Computed values

According to r²SCAN+rVV10//rev-vdW-DF2, the reaction Ti(C6H6)2* → Ti(C6H6)* + C6H6* on Si-terminated C54-TiSi2(111) precovered with 17.6 Si per nm² (1.82 nm² surface supercell) (remark: the same calculation in rev-vdW-DF2 missed its lab check on clean surfaces' barriers; the surface itself rearranges; the layer rearranges into a lower form than its reference; an adsorbed state may be short-lived; the layer is metastable; DFT didn't follow the whole path) has a reverse activation barrier from the separately adsorbed products of 1.91 eV.

At the r²SCAN level, a Ga atom (bonded to 5 O; 3.72 Å from the defect) at an O vacancy holding one H (charge -1; as H on metal; the missing O was bonded to 3 Ga; nearest metals Ga at 2.1 Å, Ga at 2.2 Å, Ga at 2.3 Å, Ga at 3.1 Å and Ga at 3.7 Å) in a-In-Ga-O (cation ratio In:Ga = 1:5) (remark: such values missed their lab check; a learned potential made the glass; metals trap two of the electrons, and in HSE06 such forms are almost never as stable as charge +1; includes a lasting rearrangement of the glass) shows a ⁷¹Ga NMR quadrupolar coupling parameter C_Q of -18.4 MHz and an electric field gradient asymmetry parameter of 0.18.

According to detailed balance with unit sticking on rev-vdW-DF2, CH3CH(CH3)CH3 adsorbed on N/Ti-terminated TiN(100) (remark: this method missed its lab check on binding energies) has a log₁₀ of the desorption rate coefficient in s⁻¹ at 200 °C of 11.3, a log₁₀ of the desorption rate coefficient in s⁻¹ at 300 °C of 11.9 and a log₁₀ of the desorption rate coefficient in s⁻¹ at 400 °C of 12.3.

According to r²SCAN+rVV10, the reaction GaMe3 → GaMe2* + Me* (GaMe3 = trimethylgallium) on a-Al₂O₃ with an OH site density of 7.2 sites/nm² (1.11 nm² surface unit cell) (remark: this method missed its lab check on barriers; one patch of a glass that a learned potential made; other bonds change too; the slab has a lower form) has a TS energy relative to separated reactants of 0.28 eV.